Simulation summary

Calculations on AlRbGeO₄ (P6₃) with DFT-PBE yield a cell volume per atom of 16.6 A^3/atom.

With PBE+D3(BJ), we obtain for a neutral Ga interstitial in Ga8Se5S3 (P3m1) (48-atom cell, from the pure elements) a formation energy of 1.66 eV.

With PET-OMAD-S (machine-learned potential), we obtain for SnSi₂Ge₃ (P3m1) a formation energy of 0.07 eV atom⁻¹.

With DFT-PBEsol, we obtain for a neutral vacancy on the Si sublattice in Th₂SiGeO₈ (I-4m2) (48-atom host supercell) a net spin magnetization integrated over the cell of 4 μB and a largest local magnetic moment (spin contribution) of 0.779 μB.

With DFT-PBE, we obtain for the AlGaAs₂(010) surface (Pmc2₁) (6.9 Å thick film) an electron affinity χ of 3.64 eV.

Calculations on the (11-20) surface of hcp Rh (P63/mmc) (5.5 Å film) with DFT-PBE yield an average DOS within approximately ±0.2 eV of the Fermi level of 2.094 states/eV per atom.

Calculations on Zn₂HgCdSe₄ (Pm) with r²SCAN+rVV10 (remark: doubtful: it includes the strain energy of another functional's geometry) yield a mixing enthalpy with respect to R3m CdZnSe₂ and R3m HgZnSe₂ of 0.146 meV/atom.

With DFT-PBEsol, we obtain for the AlGa₅N₆(10-10) surface (P31m) (9.5 Å thick film) a surface formation energy of 1.89 J/m².

Calculations on the (010) surface of Ti2SiGe (C2/m) (3.6 Å film) with revPBE yield an average DOS within approximately ±0.2 eV of the Fermi level of 1.303 states/eV per atom.

Calculations on the Al₂BiLaO₆(100) surface (I-42m) (10.7 Å thick film) with DFT-PBE yield a calculated VBM–CBM gap of 2.61 eV.

With PBE+D3(BJ), we obtain for the AgLiF₄(001) surface (P2₁/c) (12.1 Å thick film) an ionization energy of 8.71 eV.

Calculations on substitutional N on the C site in Zr₂CS MAX phase (with 12.5% nitrogen) with DFT-r2SCAN yield a lattice parameter along the a axis of 3.425 Å, a lattice parameter c of 12.16 Å, an average distance from the impurity site to the 6 nearest atoms of 2.322 Å and a relative variation of the volume per atom of -0.490 %.

With DFT-PBEsol, we obtain for a neutral vacancy on the C sublattice (site 1 of 4) in Ta₅Zr₂C₇ (P-1) (relative to the pure elements, supercell of 28 atoms) a formation energy of 0.76 eV.

Calculations on the (100) surface of GaAl2P2As (Imm2) (11.7 Å film) with DFT-PBE yield a calculated VBM–CBM gap of 1.13 eV.

Calculations on substitutional Bi on the Sn site in t-SnBaF₄ (1/4 substitution) with vdW-DF (remark: doubtful) yield a net spin magnetization integrated over the cell of 0.333 μB and a largest local magnetic moment (spin contribution) of 0.175 μB.

Calculations on a (10-11)-oriented film of NbLiO₃ (ca. 9 Å thick, outermost oxygen exchanged for selenium) with DFT-r2SCAN yield an electron affinity χ of 4.50 eV.

With DFT-PBE, we obtain for the Ta₂O₅(010) surface (Pmmn) (6.6 Å thick film) an electron affinity χ of 3.70 eV. Experiment gives Ta2O5 (phase not stated) an electron affinity of 3.3 eV.

Calculations on the Mo₂N(11-20) surface (R-3m) (7.3 Å thick film) with DFT-PBE yield a vacuum work function of 4.10 eV. Experiment gives Mo2N (phase not stated) a work function of 5.33 eV.

With revPBE, we obtain for substitutional Mn on the Cd site (site 6 of 6) in Cd₆S₃SeTe₂ (P3m1) (1/18 substitution) a net spin magnetization integrated over the cell of 5 μB and a largest local magnetic moment (spin contribution) of 4.526 μB.

With optB88-vdW, we obtain for a 2D form of GeIn₂Te₄ (R-3m) (1 layer thick) (remark: doubtful: it includes the strain energy of another functional's geometry) a formation energy of -0.16 eV atom⁻¹.

Calculations on the (100) surface of In2GaAsSb2 (Imm2) (8.9 Å film) with DFT-PBE yield a mean nearest-neighbour (NN) spacing of 2.625 Å, a slab thickness between the outermost nuclei of 7.480 Å and a closest atom–atom distance of 2.488 Å.

With DFT-PBEsol, we obtain for a sheet of TaSnSe2S2 a vacuum work function of 5.35 eV.

Calculations on substitutional Ga on the Si site in MoSi (P2₁3) (with 6.25% gallium) with r²SCAN+rVV10 (remark: doubtful: the average over energy may be far from the value at the Fermi level itself, and can even change the other way) yield an average DOS within approximately ±0.4 eV of the Fermi level of 0.611 states/eV per atom.

Calculations on a (110)-oriented surface of galena (PbS) (6.4 Å thick film) with DFT-PBEsol yield a surface formation energy of 0.68 J/m².